Calculated properties

When Mg2Cd2STe3 in Cm (external pressure of 1 GPa) is calculated with HSE06, the mean atomic volume is 30.8 Å³/atom.
We ran r2SCAN on Sc2WMo in P4mm and found that its phonon-induced electrical resistivity parallel to the basal plane at 300 K is 15.16 uOhm cm, its 300 K lattice-scattering resistivity along c is 42.40 uOhm cm, its electron-phonon coupling constant λ is 0.237 and its electron mean free path λ (300 K) is 8.161 nm.
When Cd3GeI8 in R-3m (ε_biax = +0.5% in the (0001) plane) is calculated with r²SCAN+rVV10, the lattice strain perpendicular to the (0001) planes is -0.369 %.
We ran PBEsol on Ga5B3P8 in R3m and found that its direction-averaged hole mass mh (harmonic mean) is 0.248 m0, its arithmetic mean of the Voigt and Reuss shear moduli is 68.21 GPa, its E_VRH is 167.6 GPa, its single-crystal elastic constant C11 is 188.6 GPa and its single-crystal elastic constant C12 is 53.38 GPa.